Calculated properties

The (10-10) facet of hexagonal SrMgAl4 [P6/mmm] (slab thickness = 4.0 Å) was studied in r2SCAN+SOC, where its surface energy equals 0.99 J/m².